gallium(III) arsenide (space group #216), shear plane (111), shear direction [11-2], constant isotropic confining pressure 8 GPa, all other stresses relaxed, stress and strain zeroed after pressurization; HSE06 on r2SCAN geometries (remark: not checked against measurements; a rough estimate, from a coarse k-mesh); ideal shear strength (estimated at r2SCAN's peak strain) 5.67 GPa